LAK predicts that 1T-NiTe₂ in P3̄m1, trigonal (r2SCAN-relaxed structure) (remark: without dispersion, so weakly bound layers or chains may lie too far apart) has a product ρλ of resistivity and mean free path (constant mean free path, along a) of 15.9 ×10⁻¹⁶ Ω m², a product ρλ of resistivity and mean free path (constant mean free path, along c) of 15.2 ×10⁻¹⁶ Ω m² and a product ρλ of resistivity and mean free path (constant mean free path, from the conductivity's mean over directions) of 15.6 ×10⁻¹⁶ Ω m².

r²SCAN gives Cl_Si at the CoSi₂(111) (Si-terminated)/TaN(0001) (WC-type, N-terminated) coincidence interface (Γ = 1/0.86 atoms/nm², 7:12 interface supercell, twisted by 10.9°, TaN lattice strained -2.2% and -2.2%) (remark: this method missed its lab check; an idealized interface, with no sites tried inside the TaN; a lower structure may exist; the clean interface may be only metastable; the conductor would break within itself first; the fracture surfaces are metastable) a Rice-Wang change in the work of separation per solute atom (negative if embrittling) (solute on the CoSi2 fracture surface) of -2.24 eV and a change in the work of separation per area (solute on the CoSi2 fracture surface) of -0.42 J/m².

HSE predicts that P on Se's site next to interstitial H in 2H-WSe2 in P63/mmc (2H polytype, at the measured lattice, charge 0, C3v symmetry, local vibrational mode: the 2nd highest of 4, a bend or wag of H across its bond to P, 2-fold degenerate) has a harmonic wavenumber of 650 cm-1.

r²SCAN gives a complex of phosphorus replacing silicon and boron replacing silicon in 4H-SiC (4H polytype, charge 0, on the Si site with 4 C at 1.89 to 1.90 Å and the Si site with 4 C at 1.88 to 1.89 Å) a Bader charge of C (one atom 1.0 Å from the defect's centre) of -2.28 e, a Bader charge of C (one atom 2.0 Å from the defect's centre) of -2.60 e, a Bader charge of C (mean over 2 atoms 2.4 Å from the defect's centre) of -2.48 e, a Bader charge of Si (mean over 3 atoms 2.6 Å from the defect's centre) of 2.71 e, a Bader charge of C (mean over 2 atoms 2.9 Å from the defect's centre) of -2.58 e and a Bader charge of C (one atom 3.2 Å from the defect's centre) of -2.46 e.

r²SCAN gives an O atom (bonded to 2 Ga and 1 Zn; 2.74 Å from the defect) at interstitial H (charge -1; as a hydroxyl; nearest metals Ga at 2.3 Å, In at 2.6 Å, Zn at 3.0 Å, Ga at 3.1 Å and In at 3.1 Å) in low-density a-InGaZnO₄ model with ρ = 4.75 g·cm⁻³ (remark: such values missed their lab check; a learned potential made the glass; metals trap two of the electrons, and in HSE06 such forms are almost never as stable as charge +1) a quadrupole coupling C_Q of ¹⁷O of 5.22 MHz and a field-gradient asymmetry η of 0.57.

r2SCAN-D4//ωB97X-D3(BJ) predicts that the gas-phase dissociative ionization e⁻ + MnCp(OH) → Mn(OH)⁺ + Cp + 2 e⁻ (remark: not checked against measurements) has a thermochemical threshold energy at 0 K of 10.65 eV.

r²SCAN gives YAu in Cmcm, orthorhombic (at the r2SCAN equilibrium geometry, lattice constants ordered a < c < b) a ballistic conductance per area (across the (001) plane) of 0.465 ×10¹⁵ S/m², a ballistic conductance per area (across the (100) plane) of 0.470 ×10¹⁵ S/m², a ballistic conductance per area (across the (010) plane) of 0.432 ×10¹⁵ S/m², a ballistic conductance per area (across the (110) plane) of 0.487 ×10¹⁵ S/m², a ballistic conductance per area (across the (101) plane) of 0.511 ×10¹⁵ S/m² and a ballistic conductance per area (across the (011) plane) of 0.458 ×10¹⁵ S/m².

ωB97M-V//ωB97X-D3(BJ) gives the gas-phase fragmentation of the loose ion–neutral complex N₂H⁻ to H⁻ + N₂ (parent molecule: diazenyl radical) (remark: not checked against measurements) a dissociation energy at 0 K of 0.05 eV.